Calculated properties

Crystal & System & Theory & Remark & Result \\
\hline
clean InP(001)-2×4 with heterodimers & reaction As(CH3)3(g) → As(CH3)2* + CH3* (dissociative adsorption; As(CH3)2 goes to the P atom and CH3 to the In atom) at the two atoms of one dimer (bare In and bare P), 2.77 nm² cell & rev-vdW-DF2//r2SCAN+rVV10 & not checked against measurements & adsorption energy before reaction (negative if bound) -0.76 eV; reaction energy (from the separated reactants to the product) -0.75 eV \\
Al(iPr-amd) adsorbed on Al-terminated NiAl(100) & iPr-amd: N,N'-diisopropylacetamidinate & optB88-vdW//rev-vdW-DF2 & the same calculation in rev-vdW-DF2 missed its lab check & formation energy (against Al(s), CH4(g), NH3(g) and H2(g)) 3.78 eV \\